{"compound": "CH3NC(CH3)(O)NCH3/Cu(111)", "method": "rev-vdW-DF2", "remark": "this method missed its lab check", "ΔEf [CH4(g)/NH3(g)/H2O(g)/H2(g) reference] [eV]": 5.62}
{"compound": "RuO3(OH)/Ru(10-15)", "method": "optB88-vdW//rev-vdW-DF2", "remark": "the same calculation in rev-vdW-DF2 missed its lab check", "E_form (ref. Ru(s), H2O(g), H2(g)) [eV]": -0.97}
{"compound": "nitrogen incorporated in place of oxygen in an amorphous oxide of In, Ga and Zn in the atomic ratio 1:4:1", "system": "at an O site with original bond lengths of 1.82 and 1.83 Å (Ga–O) and 2.02 Å (Zn–O), EF at the CBM, relative to ½N2 and ½O2", "method": "DFT-r2SCAN", "remark": "a learned potential made the glass; not checked against measurements, and a related check on crystals missed; one site in one model; includes a lasting rearrangement of the glass", "energy of formation for charge state +1 [eV]": 5.45}
{"compound": "Ta(NH2)Cl5 adsorbed on (10-11)-oriented ε-TaN terminated by nitrogen atoms", "method": "rev-vdW-DF2", "remark": "this method missed its lab check; some starts fell apart, so it may be short-lived", "formation energy relative to Ta(s), HCl(g), NH3(g) and H2(g) [eV]": -7.54}
{"compound": "one N atom replacing one O atom in amorphous In-Ga oxide (In:Ga atomic ratio 2:1)", "system": "O site, original bond lengths 1.90 Å (Ga), 2.03 Å (In), 2.18 Å (In), Fermi energy at the CBM, relative to ½N2 and ½O2", "method": "HISS", "remark": "a learned potential made the glass; not checked against measurements, and a related check on crystals missed; a single hole may be bound too weakly; one site in one model", "energy of formation for charge state 0 [eV]": 4.82}
{"compound": "cyclo[CH2CH2CHCHCH2CHCHCH] adsorbed on Al-terminated θ-CuAl2(001)", "method": "RPBE//rev-vdW-DF2", "remark": "the same calculation in rev-vdW-DF2 missed its lab check", "energy of formation from CH4(g) and H2(g) [eV]": 9.55}
{"compound": "CNH2 adsorbed on Si-terminated Mo5Si3(110)", "method": "RPBE//rev-vdW-DF2", "remark": "the same calculation in rev-vdW-DF2 missed its lab check", "formation energy referenced to gas-phase CH4, NH3 and H2 [eV]": 1.46}
{"compound": "NH2 adsorbed on Ru/Si-terminated CsCl-type RuSi(110)", "method": "RPBE//rev-vdW-DF2", "remark": "the same calculation in rev-vdW-DF2 missed its lab check", "energy of formation from NH3(g) and H2(g) [eV]": 0.18}
{"compound": "AlH2Cp adsorbed on Al/Ir-terminated IrAl(110)", "method": "rev-vdW-DF2", "remark": "this method missed its lab check; a bond is so stretched that an adsorbate may be little more than its pieces", "formation energy (against AlH2Cp(g)) [eV]": -4.06, "E_form (ref. Al(s), CH4(g), H2(g)) [eV]": 2.53}
{"compound": "O_i in a-In-Ga-Zn-O (In:Ga:Zn = 1:1:2)", "system": "at a site where it rests at charge 0 as a peroxide ion, with O bonded to Ga at 1.89 Å, Ga at 1.97 Å, and O bonded to Zn at 2.10 Å, In at 2.14 Å, Fermi level at the conduction band minimum, against ½O2", "method": "HISS", "remark": "a learned potential made the glass; not checked against measurements, and a related check on crystals missed; one site in one model", "energy of formation for charge state 0 [eV]": 1.04}
{"compound": "Si2 adsorbate on TaSi2(10-12), Si-terminated", "method": "optB88-vdW//rev-vdW-DF2", "remark": "the same calculation in rev-vdW-DF2 missed its lab check; the surface itself rearranges", "energy of formation from SiH4(g) and H2(g) [eV]": -0.80}
{"compound": "CH2CCH adsorbed on the NiSi (010) facet terminated by nickel and silicon (b axis shortest, c axis longest)", "method": "rev-vdW-DF2", "remark": "this method missed its lab check", "energy of formation from CH4(g) and H2(g) [eV]": 2.53}